Computed values

According to GGA-PBEsol, Ni substituting for Pd in SrCa2Pd2 [P4/mbm] (1 in 12) has an energy of substitution of 1.39 eV.